LAK on r²SCAN geometries gives a Zn atom (bonded to 5 O at 1.95 to 2.28 Å) in melt-quenched amorphous InGaZnO₄ (quench rate 3 K/ps) (quenched sample no. 8, free of defects) (remark: such values missed their lab check; a learned potential made the glass; the sign means little, as η is near 1) a ⁶⁷Zn C_Q of -14.4 MHz.